Simulation summary

r²SCAN+rVV10 on rev-vdW-DF2 geometries predicts that an ordered monolayer of the carboxylic acid C19H38O2 (R-COOH → RCOO* + H*, R = octadecyl, H* on a surface anion) on clean rutile SnO2 (110) surface (grafting density 4.66 molecules/nm², 2 per simulation cell) (remark: this kind of calculation missed its lab check; sensitive to the slab's thickness; such changes were mostly too negative; not every molecule is bonded to the surface; protons moved, so the layer isn't quite the equation's product) has a work function change upon coating (vacuum level shift, no band bending) of -2.16 eV.
optB88-vdW on rev-vdW-DF2 geometries gives an ordered monolayer of the sulfonic acid C6H6O3S (R-SO3H → RSO3* + ½ H2, R = phenyl) on bare Rh(111) (3.22 molecules per nm², 1 per cell) (remark: this kind of calculation missed its lab check; such changes were mostly too negative; noisy by about 0.05 eV) a work function shift ΔΦ on coating of -2.47 eV.
rev-vdW-DF2 predicts that an ordered monolayer of the carboxylic acid C13H26O2 (R-COOH → RCOO* + H*, R = dodecyl, H* on a surface anion) on unfunctionalized AlN(10-10) (grafting density 4.32 molecules/nm², 2 per simulation cell) (remark: this kind of calculation missed its lab check; such changes were mostly too negative) has a work function change upon coating (vacuum level shift, no band bending) of -0.52 eV.
optB88-vdW on rev-vdW-DF2 geometries gives an ordered monolayer of the phosphonic acid C6H6F9O3P (R-PO(OH)2 → RPO3H* + ½ H2, R = 1H,1H,2H,2H-perfluorohexyl) on bare Pt(111) surface (grafting density 2.5 molecules/nm², 1 per simulation cell) (remark: this kind of calculation missed its lab check; such changes were mostly too negative; noisy by about 0.05 eV) a work function shift ΔΦ on coating of -0.18 eV.
r²SCAN+rVV10 on rev-vdW-DF2 geometries predicts that an ordered monolayer of the carboxylic acid C12H24O2 (R-COOH → RCOO* + ½ H2, R = undecyl) on bare Ag(111) surface (grafting density 3.97 molecules/nm², 2 per simulation cell) (remark: this kind of calculation missed its lab check; such changes were mostly too negative) has a work function shift ΔΦ on coating of -0.02 eV.
r²SCAN+rVV10 on rev-vdW-DF2 geometries gives an ordered monolayer of the carboxylic acid C12H25NO2 (R-COOH → RCOO* + H*, R = 11-aminoundecyl, H* on a surface anion) on bare (0001)-oriented α-Al2O3 substrate (grafting density 2.56 molecules/nm², 1 per simulation cell) (remark: this kind of calculation missed its lab check; such changes were mostly too negative) a work function change upon coating (vacuum level shift, no band bending) of -0.85 eV.
BEEF-vdW on rev-vdW-DF2 geometries predicts that an ordered monolayer of the phosphonic acid C18H39O3P (R-PO(OH)2 → RPO3H* + H*, R = octadecyl, H* on a surface anion) on clean rutile GeO2 (110) surface (grafting density 3.74 molecules/nm², 2 per simulation cell) (remark: this kind of calculation missed its lab check; sensitive to the slab's thickness; such changes were mostly too negative; protons moved, so the layer isn't quite the equation's product) has a work function change upon coating (vacuum level shift, no band bending) of -2.41 eV.
r²SCAN+rVV10 on rev-vdW-DF2 geometries predicts that an ordered monolayer of the thiol C18H38S (R-SH → RS* + ½ H2, R = octadecyl) on bare Ni(111) surface (grafting density 4.81 molecules/nm², 1 per simulation cell) (remark: this kind of calculation missed its lab check; such changes were mostly too negative) has a work function shift ΔΦ on coating of -1.77 eV.
BEEF-vdW on rev-vdW-DF2 geometries predicts that an ordered monolayer of the thiol C8H18S (R-SH → RS* + ½ H2, R = octyl) on clean θ-TaN(0001) (Ta-terminated) (grafting density 5.38 molecules/nm², 2 per simulation cell) (remark: this kind of calculation missed its lab check; such changes were mostly too negative) has a work function shift ΔΦ on coating of -2.34 eV.
optB88-vdW on rev-vdW-DF2 geometries gives an ordered monolayer of the alcohol C18H38O (R-OH → RO* + ½ H2, R = octadecyl) on unfunctionalized TiN(100) (grafting density 3.74 molecules/nm², 1 per simulation cell) (remark: this kind of calculation missed its lab check; such changes were mostly too negative; noisy by about 0.05 eV) a work function shift ΔΦ on coating of 0.02 eV.
r²SCAN+rVV10 on rev-vdW-DF2 geometries gives an ordered monolayer of the carboxylic acid C13H23F3O2 (R-COOH → RCOO* + ½ H2, R = 12,12,12-trifluorododecyl) on bare Ir(111) (3.14 molecules per nm², 1 per cell) (remark: this kind of calculation missed its lab check; such changes were mostly too negative) a work function shift ΔΦ on coating of -1.25 eV.
r²SCAN+rVV10 on rev-vdW-DF2 geometries predicts that an ordered monolayer of the alkyne C12H5F17 (R-C≡CH → RCC* + ½ H2, R = 1H,1H,2H,2H-perfluorodecyl) on bare Al(111) surface (grafting density 2.9 molecules/nm², 1 per simulation cell) (remark: this kind of calculation missed its lab check; such changes were mostly too negative; a thicker slab binds a little more weakly) has a work function shift ΔΦ on coating of 0.29 eV.